formula, symmetry, case, theory, remark, result
KHS, Cmcm, "(100) surface, 4.6 Å film", DFT-PBEsol, -, theoretical band gap 3.26 eV
VSiTe, "P4/nmm, No. 129", -, DFT (r2SCAN), -, electronic DOS in a window of about ±0.2 eV centered on the Fermi energy 0.589 states/eV per atom
SrCaPI, "R3m, No. 160", "substitutional Cd on the Ca site, 1-in-7 replacement", DD-RSH-CAM, -, theoretical widest band gap in the vicinity of the Fermi level 2.707 eV; theoretical HOMO-LUMO energy gap ΔEHL 2.707 eV
TaNbWMo, "Cmm2, No. 35", "substitutional Zr on the Ta site, 1-in-9 replacement", DFT-PBEsol, -, substitution energy 0.66 eV
ScHf₂ZrN₄, "P2/m, No. 10", "substitutional C on the N site (next to 3 Hf, 1 Sc and 2 Zr), 1-in-16 replacement", hybrid DFT (HSE06), -, electronic DOS in a window of about ±0.4 eV centered on the Fermi energy 0.230 states/eV per atom
GaAlNAs, "Cm, No. 8", "neutral Al-on-As antisite (next to 1 Al and 3 Ga), cell size N_atoms = 36", hybrid DFT (HSE06), -, electronic DOS in a window of about ±0.4 eV centered on the Fermi energy 0.114 states/eV per atom
Sr2MgGa3Sn4, P-4m2, "neutral Mg-on-Sr antisite, 30-atom cell, from the pure elements", MACE-MPA-0 (machine-learned potential), doubtful: it relaxed to a cell whose proportions differ from the given one's by over 8%, ΔEf 2.06 eV
MgSc₃In₂, "P4/mmm, No. 123", -, DFT (LDA), doubtful: it includes the strain energy of another functional's geometry, ΔEf -0.37 eV atom⁻¹
Fe₂Rh₆B, "Fm3̄m, No. 225", "(111) surface, 13.4 Å thin film", DFT-PBEsol, -, E_vac − EF 5.24 eV
FePt2, -, "(10-10) film, about 13 Å thick, with Ru for the outermost Fe", HISS, -, theoretical band gap 0.00 eV
MnPd₂O₆, "P3̄1m, No. 162", "neutral O monovacancy, 27-site supercell, all Δμ = 0 relative to the elemental phases", DFT-PBEsol, doubtful: it includes the strain energy of another functional's geometry, ΔEf 2.00 eV
rhombohedral perovskite LaNiO₃, -, "substitutional Si on the Ni site, 1-in-8 replacement", DFT (r2SCAN), -, cell parameter a 5.452 Å; c lattice constant 13.08 Å; average distance from the dopant site to its 6 nearest neighbors 1.801 Å; relative change in volume per atom 0.919 %
ordered HfSe₁.₇₅Te₀.₂₅, "P3m1, No. 156", -, DFT (LDA), doubtful: it includes the strain energy of another functional's geometry, ΔEf -1.25 eV atom⁻¹
Ta3WSe8, Cm, "sheet, 2 layers", HISS, -, theoretical band gap 0.00 eV
RbLi₂F₃, "I4/mmm, No. 139", -, WC, -, C44 16.41 GPa
MoRu3Al2, P4/mmm, "(110) surface, 6.3 Å film", DFT (LDA), doubtful: it includes the strain energy of another functional's geometry, surface energy per unit area 2.93 J m-2
BaLa₂Mn₂O₇, "I4/mmm, No. 139", "neutral Mn monovacancy, cell size N_atoms = 24", hybrid DFT (HSE06), -, electronic DOS in a window of about ±0.4 eV centered on the Fermi energy 0.200 states/eV per atom; spin polarisation in the vicinity of the Fermi level 36.79 %; net spin magnetic moment per cell 9 μ_B; maximum spin magnetic moment on a single atom 2.723 μ_B
WAl₅, "P6₃22, No. 182", "substitutional Lu on the W site, 1-in-8 replacement", DFT (r2SCAN), -, electronic DOS in a window of about ±0.4 eV centered on the Fermi energy 0.236 states/eV per atom
ZrCd3, Pm-3m, -, hybrid DFT (HSE06), -, electronic DOS in a window of about ±0.2 eV centered on the Fermi energy 0.675 states/eV per atom; average vF 4.714 10⁵ m/s
Sr6Se2Te3S, Cm, -, r2SCAN+SOC, doubtful: it includes the strain energy of another functional's geometry, mixing energy relative to Sr₃SeTe₂ and Sr₃SeS₂ in the P3̄m1 structure 20.15 meV per atom
EuCrO₃, -, "(001)-oriented film, with a thickness of about 8 Å", hybrid DFT (HSE06), not the ground state; doubtful, electron affinity (EA) 4.71 eV
SnGeSi₄, "P3̄m1, No. 164", -, DFT (r2SCAN), -, cell parameter a 3.995 Å; c lattice constant 19.73 Å
Hf₅Rh₄Zn, "P4/mmm, No. 123", "(110) surface, 9.3 Å thin film", hybrid DFT (HSE06), doubtful: it includes the strain energy of another functional's geometry, surface energy per unit area 1.55 J m-2
Sr₅Sn₂, "C2/c, No. 15", "(001) surface, 4.2 Å thin film", DFT (r2SCAN), -, electron affinity (EA) 2.02 eV
YV₆Sn₆, "P6/mmm, No. 191", "substitutional Bi on the Sn site (6-fold site), 1-in-18 replacement", PET-OMAD-S (machine-learned potential), -, substitution energy 0.86 eV
Nb₂Fe₃Co, "R3̄m, No. 166", "substitutional Ru on the Fe site, 1-in-12 replacement", DFT (r2SCAN), -, electronic DOS in a window of about ±0.4 eV centered on the Fermi energy 0.986 states/eV per atom; spin polarisation in the vicinity of the Fermi level 8.21 %; net spin magnetic moment per cell 34.02 μ_B; maximum spin magnetic moment on a single atom 2.653 μ_B
PbSnTe₂, "Amm2, No. 38", -, r2SCAN+rVV10, -, theoretical widest band gap in the vicinity of the Fermi level 0.353 eV; theoretical HOMO-LUMO energy gap ΔEHL 0.353 eV
SrTiN2, P4/nmm, "(100) surface, 17.3 Å film", r2SCAN+SOC, -, electron affinity (EA) 2.14 eV
monoclinic CaGe₂O₅, -, "substitutional Mg on the Ge site (4-fold site), 12.5% Mg substitution", DFT (r2SCAN), -, cell parameter a 6.670 Å; length of lattice vector b 8.850 Å; c lattice constant 7.057 Å; average distance from the dopant site to its 4 nearest neighbors 1.928 Å; relative change in volume per atom 2.777 %
Na2SiN2, C2/m, -, HSE12s, -, theoretical band gap 1.27 eV
Sr₄Ag, "Fdd2, No. 43", "(010) surface, 7.5 Å thin film", hybrid DFT (HSE06), -, theoretical band gap 0.00 eV
BaAg₆P₂, "P4/mmm, No. 123", "neutral P monovacancy, 36-site supercell, all Δμ = 0 relative to the elemental phases", vdW-DF2, doubtful: it includes the strain energy of another functional's geometry, ΔEf -0.34 eV